With PBEsol, we obtain for ThNi2Si2 (space group I4/mmm, no. 139) a computed band gap of 0.00 eV.

Calculations on MgMnV(BO3)2 (space group Pnn2) with HSE06 yield a computed band gap of 3.41 eV.

With HSE06, we obtain for Ge9O3N10 (space group P63/m) a computed band gap of 3.79 eV.

Calculations on Re2SiP2 (space group P-4c2, no. 116) with HSE06 yield a computed band gap of 0.96 eV.

With r2SCAN+rVV10, we obtain for Tl2ReTcS4 (space group P1, no. 1) a computed band gap of 0.88 eV.

With r2SCAN, we obtain for Sc2MoC2N (space group P63/mmc, no. 194) a computed band gap of 0.00 eV.

Calculations on CuPdCl4 (space group Pbam, no. 55) with HSE06 yield a computed band gap of 2.59 eV.

Calculations on Pb2BiAuS4 (space group Cm, no. 8) with HSE06 yield a computed band gap of 1.21 eV.